Calculations on the ligand dissociation step Rh(acac)2* → Rh(acac)* + acac* over Rh(111) (acac: acetylacetonate) with rev-vdW-DF2 (remark: this method missed its lab check; DFT didn't follow the whole path) yield an activation energy (Ea) relative to the adsorbed reactant state of 1.12 eV. Calculations on the decomposition CH3CNCH3* → CH3NCCH2* + H* over MnP-structured RhSi (011), Si termination, axes b < a < c with optB88-vdW//rev-vdW-DF2 (remark: the same calculation in rev-vdW-DF2 missed its lab check) yield an activation energy (Ea) relative to the adsorbed reactant state of 1.23 eV. With transition-state theory on rev-vdW-DF2//r²SCAN+rVV10, we obtain for the reaction RuO4 → RuO4* (in which the surface's Si-N bond parts) at a full inhibitor layer of octylphosphonic acid (bound by OctPO3H2 + NH2* → PC8H18O3* + NH3; 4.3 per nm²) on a-Si3N4 with an areal density of 4.3 per nm² for NH2 and 4.3 per nm² for NH (A = 1.16 nm², P = 10 Pa) (remark: not checked against measurements; from a constrained structure, not a true saddle; its edge-sharing tetrahedra may be unusually reactive; one patch of a glass that a learned potential made; the final products' energy is unknown; the slab has a lower form; with estimated vibrations) a log10 of the net rate per site in s⁻¹ at 150 °C, for this reaction in the absence of competing ones of -60.8, a log10 of the net rate per site in s⁻¹ at 250 °C, for this reaction in the absence of competing ones of -49.0 and a log10 of the net rate per site in s⁻¹ at 350 °C, for this reaction in the absence of competing ones of -41.0. Calculations on layered hexagonal (held flat) Al0.75Sc0.25N with La on 8.33% of the cation sites (stress-free, one quasi-random Al32Sc12La4N48 cell) with DFT (PBEsol) (remark: not checked against measurements) yield a relative energy (wurtzite phase = 0) of 135.4 meV per formula unit. Calculations on the reaction H(g) + Cl* → HCl(g) (abstraction by a radical) at a surface C atom at a step's edge on H-precovered 4H-SiC(0001) surface with bilayer steps, bare only where the reaction needs open sites (neighbouring C site occupied by H, cell area 2.62 nm²) with rev-vdW-DF2//r²SCAN+rVV10 (remark: r2SCAN+rVV10 missed its lab check on barriers) yield an activation barrier relative to the adsorbed state of 0.02 eV, a ΔE‡ measured from the infinitely separated reactants of -0.07 eV, a barrier for the back reaction of the adsorbed products of 1.48 eV and an overall energy barrier including desorption (largest rise from any state to a later one) of 0.16 eV. Calculations on dissociation of adsorbed cyclo[C(CH2CH2)CHCHCHCH] into cyclo[C(CHCH2)CHCHCHCH]* and H* on Ru(10-11) with optB88-vdW//rev-vdW-DF2 (remark: the same calculation in rev-vdW-DF2 missed its lab check) yield an activation energy (Ea) relative to the adsorbed reactant state of 0.28 eV. Calculations on the Si–O bond-breaking reaction of water with Si(OH)3-OSi(OH)3 (a cluster mimicking SiO2) promoted by aqueous ethane-1,2-diamine (3 additional explicit water molecules, 1 M etchant, associative mechanism) with ωB97M-V/C-PCM//B3LYP-D4 (remark: this method missed its lab check; the change with temperature is unreliable) yield a log10(k_Eyring/s⁻¹) per bond at 80 °C with 1 mol/L etchant of 4.5. With r²SCAN+rVV10//rev-vdW-DF2, we obtain for CH2CCH(ads) → CH2C(ads) + CH(ads) on Ir(111) (remark: not checked against measurements) a reaction energy at infinite separation of the adsorbed species of -0.77 eV. Calculations on the initial uptake of tetrakis(dimethylamido)hafnium after the inhibitor butanal (100 Pa; a full layer wherever it stays) on bare W(110) versus β-Si3N4(0001) with 6.0 OH and 6.0 NH per nm² (precursor at 10 Pa) with transition-state theory on rev-vdW-DF2//r²SCAN+rVV10 (no better than guessing on published processes) (remark: this method missed its lab check on sticking probabilities; first steps on ideal surfaces, not a film's selectivity; the slab has a lower form; this approach missed its lab check on selectivity; uptake on W(110) may be too high) yield a log₁₀ of the uptake-rate ratio of W(110) to hydroxylated Si3N4 at 150 °C of -19.7, a log₁₀ of the uptake-rate ratio of W(110) to hydroxylated Si3N4 at 250 °C of -18.0 and a log₁₀ of the uptake-rate ratio of W(110) to hydroxylated Si3N4 at 350 °C of -16.5. With r²SCAN+rVV10, we obtain for FC6H4NH2 adsorbed on methylated amorphous SiO2 (a model of SiOCH), with 2.8 Si-CH3 and 1.4 OH per nm² (1.45 nm² cell) (remark: not checked against measurements; one patch of a glass that a learned potential made; the slab may have a lower form) a molecular adsorption energy (negative if bound) of -0.94 eV. With HSE06-D3(BJ)//r²SCAN+rVV10, we obtain for the reaction O-SiMe3* + AlMe3 → O-AlMe2* + SiMe4 (inhibitor's displacement; following O-H* + SiMe3(NMe2) → O-SiMe3* + HNMe2; the grafted Si is bonded to one O of the surface) on hydroxylated α-Al2O3(0001), with 15.3 bridging OH per nm² (1.37 nm² cell) (remark: not checked against measurements; a higher saddle may lie on the way; other bonds change too) an activation barrier relative to the adsorbed state of 2.18 eV, a ΔE‡ measured from the infinitely separated reactants of 1.45 eV, a barrier for the back reaction of the adsorbed products of 3.15 eV and an overall energy barrier including desorption (largest rise from any state to a later one) of 2.18 eV. Calculations on the gas-phase reaction AlHEt2 → AlEt2 + H with a collision-limit estimate on r²SCAN-D4//PBE0-D3(BJ) (remark: not checked against measurements) yield a log10 k∞ (s⁻¹), upper bound, 200 °C of -21.1, a log10 k∞ (s⁻¹), upper bound, 300 °C of -14.6 and a log10 k∞ (s⁻¹), upper bound, 400 °C of -10.0.